Task: estimate the r2SCANh result for SrLaF5 [P4/mmm].
Answer: net magnetic moment 0.0 μB per atom

Q: What does DFT-r2SCAN give for cubic lutetium gold oxide (Lu3AuO) [Pm-3m, #221]?
A: The net magnetic moment is 0.0 μB per atom.

Q: What does r2SCAN+D4 give for tellurite (tellurium dioxide)?
A: The net magnetic moment is 0.0 μB per atom.

Task: estimate the DFT-r2SCAN result for trigonal MgZr2OsCu2 intermetallic [P-3m1, #164].
Answer: net magnetic moment 0.0 μB per atom

Task: estimate the r2SCAN+rVV10 result for La2MgSi2 [P4/mbm].
Answer: net magnetic moment 0.0 μB per atom

Task: estimate the r2SCAN+D4 result for monoclinic CuTe2Cl [P21/c, #14].
Answer: net magnetic moment 0.0 μB per atom

Q: What does r2SCAN+rVV10 give for tetragonal Al5AuPo8 [P-42m, #111]?
A: The net magnetic moment is 0.0 μB per atom.

Task: estimate the DFT-HSE06 result for orthorhombic CaGeF6 [Pna21, #33].
Answer: net magnetic moment 0.0 μB per atom

Q: What does r2SCAN+U give for monoclinic VRuO2F6 [P21, #4]?
A: The net magnetic moment is 0.0 μB per atom.

Q: What does DFT-PBE give for cubic Zr6VPb intermetallic [Pm-3, #200]?
A: The net magnetic moment is 0.0 μB per atom.

Q: What does DFT-r2SCAN give for orthorhombic Ta3B3C [Cmcm, #63]?
A: The net magnetic moment is 0.0 μB per atom.

Task: estimate the DFT-r2SCAN result for monoclinic yttrium manganese chromium oxide (Y2MnCrO6) [P21/c, #14] (remark: the magnetic order is undecided).
Answer: net magnetic moment 0.0 μB per atom